First-principles data

Within r²SCAN, an O atom (bonded to 1 In, 1 Ga and 1 Zn; 3.31 Å from the defect) at an O vacancy (charge +2; the missing O was bonded to 2 In and 1 Ga; nearest metals In at 2.1 Å, In at 2.3 Å, Ga at 2.7 Å, Ga at 3.3 Å and Ga at 3.9 Å) in low-density a-InGaZnO₄ (ρ = 4.75 g/cm³) (remark: such values missed their lab check; a learned potential made the glass) is found to have a ¹⁷O quadrupolar coupling constant C_Q of 4.67 MHz and a η_Q of 0.81.